Calculated properties

NiCu3 (space group C2/m, no. 12); r2SCAN; n(Ni 3d) per atom summed over filled states: 9.0; centroid of the occupied Ni 3d PDOS (EF = 0): -1.43 eV; n(Cu 3d) per atom summed over filled states: 9.8; centroid of the occupied Cu 3d PDOS (EF = 0): -3.03 eV
MnPt3Ga (space group C2/c, no. 15); r2SCAN; nearest-neighbour Pt–Ga distance: 2.60 Å; nearest-neighbour Mn–Pt distance: 2.62 Å